{"formula": "subsurface C_i beneath Co/Si-terminated CoSi₂(110)", "case": "areal carbon concentration 1.2 nm⁻², lowest-energy configuration with the atom 2.15–4.3 Å below the surface", "xc": "rev-vdW-DF2", "remark": "metastable, as a structure with a displaced host atom lies lower", "lowest of three vibrational eigenfrequencies with only the C atom free to move [cm⁻¹]": 311, "vibrational wavenumber of C in the frozen host (intermediate mode of three) [cm⁻¹]": 692, "C vib. freq. (fixed host, max. of 3 modes) [cm⁻¹]": 888}
{"formula": "C at a subsurface interstitial site of Ir(111)", "case": "areal carbon concentration 1.7 nm⁻², lowest-energy configuration with the atom 2.15–4.3 Å below the surface", "xc": "rev-vdW-DF2", "lowest of three vibrational eigenfrequencies with only the C atom free to move [cm⁻¹]": 589, "vibrational wavenumber of C in the frozen host (intermediate mode of three) [cm⁻¹]": 590, "C vib. freq. (fixed host, max. of 3 modes) [cm⁻¹]": 608}